{"compound": "substitutional nitrogen (N_O) with additional hydrogen near the a-HfO₂/a-In₃GaZn₂O₈ heterointerface", "system": "distance from interface 1 into the amorphous In₃GaZn₂O₈: 6.4 Å", "method": "HSE06 hybrid DFT", "remark": "one site in one model; the glass itself may hold the carrier; the passivant doesn't stay bonded at the defect; includes a wider rearrangement of the stack; this method missed its lab check", "(+4/+3) charge transition level above the a-In₃GaZn₂O₈ VBM [eV]": 1.45, "(+3/0) charge transition level above the a-In₃GaZn₂O₈ VBM [eV]": 1.60}
{"compound": "H_i near the a-Al₂O₃/a-In₃GaZn₂O₈ interface", "system": "depth of 5.8 Å in amorphous Al₂O₃ from interface 1, 1 O neighbor(s) in charge state +1, 2 Al neighbor(s) in charge state -1", "method": "TASK", "remark": "one site in one model; one charge is only metastable; its depth differs with its charge; the same calculation in HSE06 missed its lab check", "(+1/0) charge transition level above the a-In₃GaZn₂O₈ VBM [eV]": 4.34, "(+1/-1) charge transition level above the a-In₃GaZn₂O₈ VBM [eV]": 2.69}